Simulation summary

compound  space group  method  result
KLiZnTe$_{2}$  P3m1, No. 156  LAK  calculated min. direct gap 1.363 eV
InAl3P3As  Pm  evGW0@r2SCAN  calculated E$_{g}$ 2.3 eV
LaTa$_{2}$Ir$_{2}$  I4/mmm, No. 139  PET-MAD-S 1.6 (machine-learned potential)  V/N 21 A^3/atom
alpha-nitrogen (N)  -  PBEsol+D3  V/N 20 A^3/atom